crystal & case & method & remark & core-level N 1s binding energy (from the Fermi level, calibrated to one measured line) [eV] \\
\hline
bare Rh(111) surface & N atom (bonded to 2 C and Al, and to Rh of the surface; one of 3 alike) of intact adsorbed Al(NMe2)3, at a coverage of 1.01/nm² & r²SCAN ΔSCF on r²SCAN+rVV10 geometries & its lab check passed, but had no case like this & 398.61 \\